Simulation summary

TiSi2O6 in C2; WC; ΔH_mix relative to SiO2 (P3221) and TiO2 (P3221): 4.778 meV per atom